crystal	symmetry	functional	D(E) averaged from about 0.2 eV below to about 0.2 eV above EF [states/eV per atom]
HfTi3N4	Cmmm	LDA	0.406